DFT results

Task: estimate the HSE result for ordered YOCl0.5I0.5 (space group P4mm, No. 99) (on the lattice of La2O2ClI).
Answer: calculated band gap 4.4 eV

Task: estimate the GGA-PBEsol result for ordered Mg0.25Cd0.75 (space group I4/mmm, No. 139) (remark: doubtful).
Answer: Fermi-surface average of v_F 11.67 10⁵ m/s

Task: estimate the GGA-PBEsol result for HfSnSe (space group P4/nmm, No. 129).
Answer: average volume per atom 21 Å³/atom

Q: What does PBEsol+SOC give for Sc2PdAg (space group Fm-3m, No. 225)?
A: The calculated band gap is 0.0 eV.

Task: estimate the SevenNet-l3i5 (machine-learned potential) result for InCuSnS3 (space group P21/m, No. 11).
Answer: average volume per atom 21 Å³/atom

Task: estimate the rev-vdW-DF2 result for ZnBi2Te (space group R3m, No. 160).
Answer: lowest optical phonon frequency at Γ (imaginary shown as negative) 23.96 cm⁻¹

Q: What does optB88-vdW give for Sc3PdAl3Si2 (space group P-62m, No. 189)?
A: The DOS within ~0.2 eV of E_F is 0.435 states/eV per atom.

Task: estimate the r²SCAN result for AlSnO3 (space group P-31m, No. 162).
Answer: formation energy per atom -2.4 eV/atom